Calculated properties

Crystal, System, Functional, Remark, Result
a-InGaZnO (In:Ga:Zn = 1:1:4), "O atom (bonded to 2 Ga and 1 Zn at 1.84 to 1.96 Å), defect-free, quenched sample 5", HSE06 on r2SCAN geometries, such values missed their lab check; a learned potential made the glass, quadrupole coupling C_Q of ¹⁷O 4.81 MHz
(101)-oriented α-cristobalite SiO2 with a single-silanol surface concentration of 4.9 × 10¹⁴ cm⁻², "surface O atom (bonded to H and Si, and to Cu of the adsorbate; 0.1 Å above the adsorbate-free surface's top heavy atom) beside the adsorbed product of the step O-Cu(hfac)* + HCOOH → O-Cu(O2CH)* + Hhfac (earlier: Cu(hfac)2 binds at O-H and loses hfac as Hhfac), coverage 0.61 per nm²", r2SCAN on r2SCAN+rVV10 geometries, the product may have lower forms, "Bader charge of O (ground state) -1.48 e; Bader charge of O (with the core hole, counting its charge) -0.89 e"
a-InGaZnO (In:Ga:Zn = 1:4:1), "O atom (bonded to 1 In and 2 Ga at 1.84 to 2.11 Å), defect-free, quenched sample 3", r²SCAN, such values missed their lab check; a learned potential made the glass, quadrupole coupling C_Q of ¹⁷O 5.87 MHz; field-gradient asymmetry η 0.09
one H2 molecule on free-standing trigonal-prismatic (1H) monolayer MoS2 with a vacancy cluster of one Mo and all six surrounding S, dissociated and chemisorbed, HSE06-D3(BJ) on r2SCAN+rVV10 geometries, "one such state, which may not be the lowest", net spin moment 4 μB; computed gap between the filled and empty levels at Γ (in a periodic sheet of 74 atoms) 0.58 eV